Task: estimate the DFT-PBEsol result for ordered Mg0.75Cd0.25S (P-43m) (-1.5% equibiaxial strain in (111)) (remark: without LO-TO splitting).
Answer: highest phonon wavenumber at q = 0 (without LO–TO splitting) 353 1/cm

Q: What does DFT-PBE give for MnLaSi2 (Cmcm) (+3.6% equibiaxial strain in (100))?
A: The distance from manganese to the furthest atom in its first coordination sphere is 2.419 Å and the strain perpendicular to the (100) plane is -2.885 %.

Task: estimate the r2SCAN+D3(BJ)-ATM result for GaInPSb (R3m) (ε_biax = -1.5% in the (0001) plane, all other strains zero).
Answer: energy difference ΔE with respect to the unstrained lattice 5.646 meV atom⁻¹ and average of the two in-plane principal stresses (tension taken as positive) -2.291 GPa

Task: estimate the TPSS result for AgMo (Cmmm) (remark: doubtful: it relaxed to a cell whose proportions differ from the given one's by over 8%).
Answer: mean atomic volume 16.0 Å³/atom

Q: What does DFT-PBEsol give for LiPF6 (R-3)?
A: The total (electronic + ionic) dielectric constant is 5.3.

Task: estimate the PBEsol+U result for a 2D form of ZnH2O2 (remark: without LO-TO splitting).
Answer: highest phonon wavenumber at q = 0 (without LO–TO splitting) 3793 1/cm

Q: What does DFT-PBE give for ordered W0.25Mo0.75Te2 (Pm) (uniaxial strain ∥ [010]: +2%, transverse dimensions constant)?
A: The average DOS within approximately ±0.4 eV of the Fermi level is 0.350 states/eV per atom.

Task: estimate the PET-OMAD-S (machine-learned potential) result for Hf3Si5C8 (P-4).
Answer: incompressibility 183 GPa